formula; case; method; remark; segregation energy from the fifth to the third atomic layer, negative if favorable [eV]
H-covered 4H-SiC(11-20); neutral O atom on C's site, 1.07 nm² cell; HSE06-D3(BJ)//r2SCAN+rVV10; "r2SCAN+rVV10 missed its lab check; the dopant has lost some of that site's bonds"; -0.15